Simulation summary

HSE06 predicts that a (10-10)-oriented surface of MnCuGa (P-62m) (thickness t = 8.1 Å) has a total magnetic moment per atom of 1.41 μB per atom. r2SCAN predicts that a (100)-oriented surface of RbMgMnCl6 (C2) (thickness t = 6.5 Å) has a total magnetic moment per atom of 0.44 μB per atom. r²SCAN+rVV10 gives Ti4Ir2Co (R-3m) a total magnetic moment per atom of 0.15 μB per atom. TASK gives protactinium(IV) chloride (I4_1/amd) a total magnetic moment per atom of 0.20 μB per atom. r2SCAN gives a (101)-oriented surface of Fe2CoPd3 (P4/mmm) (thickness t = 10.3 Å) a total magnetic moment per atom of 1.59 μB per atom. BEEF-vdW predicts that a (11-20)-oriented surface of ZrCrAlC (P-6m2) (thickness t = 7.7 Å) (remark: doubtful) has a total magnetic moment per atom of 0.22 μB per atom. r2SCAN predicts that a (100)-oriented surface of Co4Pt5Ni4 (I4/m) (thickness t = 9.4 Å) has a total magnetic moment per atom of 1.05 μB per atom. r²SCAN+rVV10 predicts that VMnRuCo (F-43m) has a total magnetic moment per atom of 1.24 μB per atom. r²SCAN+rVV10 gives ordered Hf0.25Zr0.75CoNiIn (P-43m) a total magnetic moment per atom of 0.49 μB per atom. PBEsol predicts that a (0001)-oriented surface of TaCo3 (P6_3/mmc) (thickness t = 4.1 Å) has a total magnetic moment per atom of 0.68 μB per atom. r2SCAN predicts that Fe2Ni3Cu (P4/mmm) has a total magnetic moment per atom of 1.22 μB per atom. HSEsol gives VSnSe4 (P2/m) a total magnetic moment per atom of 0.15 μB per atom. HSE06 gives Nb3Mo2CrC5N (Cm) (remark: not the ground state; doubtful: the cell isn't fully relaxed) a total magnetic moment per atom of 0.19 μB per atom. r2SCAN predicts that MnPt4Fe2Co3 (P2/m) has a total magnetic moment per atom of 1.73 μB per atom. HSE06 predicts that a (110)-oriented surface of NiVO4 (C2/c) (thickness t = 4.5 Å) has a total magnetic moment per atom of 0.17 μB per atom. r2SCAN gives a (110)-oriented surface of Fe4CoPd2Ni (P4mm) (thickness t = 5.6 Å) a total magnetic moment per atom of 1.94 μB per atom. r2SCAN predicts that Mn10FeCoNi8 (I4/m) has a total magnetic moment per atom of 2.34 μB per atom. HISS gives a (11-20)-oriented surface of PtNi2Cu3 (P3m1) (thickness t = 6.5 Å) a total magnetic moment per atom of 0.37 μB per atom. PBEsol gives a (100)-oriented surface of TiCo2Al (Imm2) (thickness t = 7.7 Å) a total magnetic moment per atom of 0.15 μB per atom. HSE12 gives a (100)-oriented surface of YTiGe (I4/mmm) (thickness t = 8.0 Å) a total magnetic moment per atom of 0.67 μB per atom. r²SCAN+rVV10 predicts that Fe2Nb2O7 (C2/m) has a total magnetic moment per atom of 0.73 μB per atom. PBEsol predicts that a (010)-oriented surface of MnRh3Pt (P2_1/m) (thickness t = 7.6 Å) (remark: not the ground state) has a total magnetic moment per atom of 0.64 μB per atom. HSE06 predicts that a (110)-oriented surface of MgNiN (P4/mmm) (thickness t = 6.6 Å) (remark: doubtful) has a total magnetic moment per atom of 0.33 μB per atom. PBEsol predicts that Mn3Ir (Pm-3m) (remark: doubtful) has a total magnetic moment per atom of 0.20 μB per atom. HSE06 predicts that IrCo (R-3m) has a total magnetic moment per atom of 1.13 μB per atom. rMS-RPBEl predicts that a (110)-cut slab of Mn2FeGa (thickness: approx. 8 Å) has a total magnetic moment per atom of 1.20 μB per atom. TM predicts that the (110) surface of TiCrIrZn (F-43m) (10.7 Å film) has a total magnetic moment per atom of 0.67 μB per atom. HSE06 predicts that a (100)-oriented surface of K2RuCl4Br2 (I4/mmm) (thickness t = 10.4 Å) has a total magnetic moment per atom of 0.22 μB per atom. PBEsol predicts that a (001)-oriented surface of MnCoPt2Ni2 (P2/m) (thickness t = 12.7 Å) has a total magnetic moment per atom of 1.18 μB per atom. SCAN predicts that Fe3PtN (Pm-3m) has a total magnetic moment per atom of 1.76 μB per atom. In experiments on it, the saturation moment per atom is 1.55 μB. PBEsol gives a (100)-oriented surface of V2AgO6 (P-1) (thickness t = 10.4 Å) (remark: doubtful) a total magnetic moment per atom of 0.07 μB per atom. HISS predicts that a (001)-oriented surface of Cs2IrOCl5 (Cmcm) (thickness t = 8.6 Å) has a total magnetic moment per atom of 0.22 μB per atom.